Crystal  Space group  System  Theory  Remark  Result  measured
PbCsCO3F  P-6m2  +0.5% (0001) biaxial strain  PET-OMat-S (machine-learned potential)  -  ΔE vs. the undeformed cell 0.245 meV/atom; mean in-plane stress (negative in compression) 0.412 GPa  -
Hg2SnTeSSe  P21  -  WC  -  calculated minimum direct band gap 1.445 eV  -
VNb2CN2  I4/mmm  -  DFT (r2SCAN)  -  volume per atom 10.4 Å³ per atom  -
TiCu4Se4  I-42m  -  DFT (LDA)  doubtful  reciprocal of the direction-averaged inverse hole effective mass 1.079 m_0  -
AlNiZr  P63/mmc  -  DFT (PBEsol)  -  compression modulus 144 GPa  -
Hg2Cu4SiGeS8  Pm  -  DFT (PBEsol)  -  electron effective mass m* 0.09 m_0  -
ZnTe (zinc telluride)  P63mc  -  DFT (PBEsol)  doubtful  average high-frequency dielectric constant 9.007; directionally averaged long-wavelength refractive index 3.001  ZnTe (zincblende, F-43m): electronic permittivity 7.3, refractive index 2.7 (300 K)
SnScTe  P4/nmm  under 1 GPa pressure  r²SCAN-L  -  density of states within about 0.2 eV of the Fermi energy 0.489 states/eV per atom  -
Sr2CuInO3S  P4/nmm  -  r²SCAN+D3(BJ)-ATM  -  electron effective mass m* 0.27 m_0  -
HgWO4 (mercury tungstate)  C2/c  -  DFT (PBEsol)  -  heat of formation -1.60 eV/atom  formation enthalpy -937 kJ/mol (298 K)
Sc3InSeTe5  R3m  -  rev-vdW-DF2  doubtful: the gap is so narrow that the bands may be inverted  electron effective mass m* 0.37 m_0  -
GaAlN2  I-42d  -1.5% biaxial strain in the (001) plane  DFT (r2SCAN)  without LO-TO splitting  maximum zone-center phonon frequency (no LO-TO splitting) 745 1/cm  -